Calculated properties

Calculations on Ga2VO4 in Imma with r2SCAN+U yield a shear modulus of 83 GPa and a Young's modulus of 219 GPa.
With PBEsol, we obtain for SrLa3Ni2N4 in Amm2 a shear modulus of 51 GPa and a Young's modulus of 133 GPa.